Calculated properties

crystal  space group  functional  energy of formation [eV per atom]
CdPdAu6  I4/mmm  TM  -0.12
La2C  P4/mmm  LDA  0.18